Computed values

| Crystal | Space group | System | Theory | Remark | Lowest Γ-point phonon frequency excluding acoustic modes (imaginary reported as negative) [cm^-1] |
|---|---|---|---|---|---|
| Nb3AlN4 | Pm-3m | - | MACE-MPA-0 (machine-learned potential) | - | -334.9 |
| ordered AlSb0.5As0.5 | R3m | -0.8% isotropic strain within the (0001) plane | PET-OMat-S (machine-learned potential) | - | 57.19 |
| ordered In0.4Al0.6Sb0.2As0.8 | Cm | - | GGA-PBE | - | 38.24 |
| ZrSnSe4 | - | nanosheet, +3% equibiaxial in-plane strain | r²SCAN | - | 21.78 |
| HfN | P6_3/mmc | +3.6% strain applied along the [0001] axis | GGA-PBEsol | - | 121.4 |
| CaHfO2S | P4/mmm | 9 GPa | SevenNet-l3i5 (machine-learned potential) | - | -235.9 |
| ordered In0.5Ga0.5As0.5Sb0.5 | P3m1 | [0001], [1-100] shear strain component = +4.5% | GGA-PBEsol | - | 37.49 |
| ordered Si0.5Ge0.5 | P-6m2 | -1.5% (10-10) biaxial strain, out-of-plane dimension fixed | GGA-PBEsol | - | 57.64 |
| Sr2InMnO5F | Pmmm | - | MACE-MPA-0 (machine-learned potential) | not the ground state | -108.0 |
| Ti2Ag | I4/mmm | in the Zr2Ag lattice | PET-MAD-S 1.6 (machine-learned potential) | - | 61.09 |
| MgSnO2 | P4mm | 2 GPa | r2SCAN+rVV10 | - | 213.1 |
| CoCu | P4/nmm | - | GGA-PBEsol | - | 142.3 |
| ordered Sn0.5Ge0.5O2 | Cmmm | +2% isotropic strain within the (001) plane | SevenNet-l3i5 (machine-learned potential) | - | 135.6 |
| Cd2ZnTe3 | Imm2 | +0.75% strain applied along the [001] axis | bond-order (force field) | - | 60.83 |
| RuTiS4 | Cmmm | - | PET-OMat-S (machine-learned potential) | - | 27.89 |
| Ba4HfSnNb2O12 | P4/mmm | - | MACE-MPA-0 (machine-learned potential) | - | 72.23 |